Compound; Symmetry; Method; V/N [Å^3/atom]
MoTa2Ti; F-43m, no. 216; r2SCAN; 16.9
SrGa2Te2Se2; Cccm; r²SCAN+rVV10; 29.9
BiLi5; P-3m1, no. 164; r2SCAN; 18.8
TcSn8Pt7S8; P1, no. 1; r2SCAN; 19.6